{"formula": "gas-phase dissociative electron attachment e⁻ + YHEt2 → YEt2⁻ (rearranged) + H", "xc": "B2GP-PLYP-D3(BJ)//ωB97X-D3(BJ)", "remark": "not checked against measurements", "reaction threshold energy from thermochemistry at 0 K [eV]": 2.22}
{"formula": "the gas-phase dissociative ionization e⁻ + SiF4(thf) → SiF3(thf) + F⁺ + 2 e⁻", "case": "thf: tetrahydrofuran", "xc": "B2GP-PLYP-D3(BJ)//ωB97X-D3(BJ)", "remark": "not checked against measurements", "reaction threshold energy from thermochemistry at 0 K [eV]": 24.18}
{"formula": "gas-phase dissociative ionization e⁻ + ZnCl(OiPr) → Zn(OiPr) + Cl⁺ + 2 e⁻", "xc": "ωB97M-V//ωB97X-D3(BJ)", "remark": "not checked against measurements", "reaction threshold energy from thermochemistry at 0 K [eV]": 17.49}
{"formula": "dissociative ionization of gas-phase AsOBr₃ by electron impact to give AsBr₃⁺ + O + 2e⁻", "xc": "B2GP-PLYP-D3(BJ)//ωB97X-D3(BJ)", "remark": "not checked against measurements", "reaction threshold energy from thermochemistry at 0 K [eV]": 12.73}
{"formula": "dissociative ionization of gas-phase CoFCl₂ by electron impact to give CoCl₂⁺ + F + 2e⁻", "xc": "ωB97M-V//ωB97X-D3(BJ)", "remark": "not checked against measurements", "reaction threshold energy from thermochemistry at 0 K [eV]": 13.46}
{"formula": "gas-phase dissociative electron attachment e⁻ + Ti(NHMe)4 → Ti(NHMe)3⁻ + NHMe", "xc": "B2GP-PLYP-D3(BJ)//ωB97X-D3(BJ)", "remark": "not checked against measurements; a ground state's spin is unsure", "reaction threshold energy from thermochemistry at 0 K [eV]": 3.84}
{"formula": "gas-phase dissociative electron attachment e⁻ + IrCp(CO)(PH3) → Ir(CO)(PH3)⁻ + Cp", "xc": "B2GP-PLYP-D3(BJ)//ωB97X-D3(BJ)", "remark": "not checked against measurements", "reaction threshold energy from thermochemistry at 0 K [eV]": 2.69}
{"formula": "the gas-phase dissociative ionization e⁻ + As(OEt) → As⁺ + OEt + 2 e⁻", "xc": "PBE0-D3(BJ)//ωB97X-D3(BJ)", "remark": "not checked against measurements; an atom's spin-orbit lowering may be too small; a structure keeps a stray imaginary mode", "reaction threshold energy from thermochemistry at 0 K [eV]": 12.44}
{"formula": "electron-induced dipolar dissociation of gaseous GeCl(OH) into Cl⁻ and Ge(OH)⁺", "xc": "B2GP-PLYP-D3(BJ)//ωB97X-D3(BJ)", "remark": "not checked against measurements", "reaction threshold energy from thermochemistry at 0 K [eV]": 7.57}
{"formula": "gas-phase dissociative electron attachment e⁻ + AlCl(NMe2)2 → AlCl(NMe2)⁻ + NMe2", "xc": "ωB97M-V//ωB97X-D3(BJ)", "remark": "not checked against measurements", "reaction threshold energy from thermochemistry at 0 K [eV]": 2.12}
{"formula": "gas-phase dissociative ionization e⁻ + HfF4(PMe3) → HfF4⁺ + PMe3 + 2 e⁻", "xc": "ωB97M-V//ωB97X-D3(BJ)", "remark": "not checked against measurements", "reaction threshold energy from thermochemistry at 0 K [eV]": 14.93}
{"formula": "electron-induced dipolar dissociation of gaseous MnBr₃ into Br⁻ and MnBr₂⁺", "xc": "r²SCAN-D4//ωB97X-D3(BJ)", "remark": "not checked against measurements", "reaction threshold energy from thermochemistry at 0 K [eV]": 8.47}
{"formula": "gas-phase dissociative electron attachment e⁻ + TaMe5 → TaMe4 + CH3⁻", "xc": "ωB97M-V//ωB97X-D3(BJ)", "remark": "not checked against measurements; a structure keeps a stray imaginary mode", "reaction threshold energy from thermochemistry at 0 K [eV]": 2.30}
{"formula": "dissociative electron attachment to gas-phase WO₃ yielding WO₂⁻ + O", "xc": "ωB97M-V//ωB97X-D3(BJ)", "remark": "not checked against measurements", "reaction threshold energy from thermochemistry at 0 K [eV]": 3.83}
{"formula": "gas-phase dissociative ionization e⁻ + GeH3(NHtBu) → GeH3 + NHtBu⁺ (rearranged) + 2 e⁻", "xc": "B2GP-PLYP-D3(BJ)//ωB97X-D3(BJ)", "remark": "not checked against measurements", "reaction threshold energy from thermochemistry at 0 K [eV]": 8.27}
{"formula": "ionizing electron–CrO₂(OH) collision in the gas phase that yields the CrO₂ cation, a neutral OH fragment and 2 free electrons", "xc": "B2GP-PLYP-D3(BJ)//ωB97X-D3(BJ)", "remark": "not checked against measurements; the double hybrid and the other functionals disagree; spin-contaminated", "reaction threshold energy from thermochemistry at 0 K [eV]": 11.36}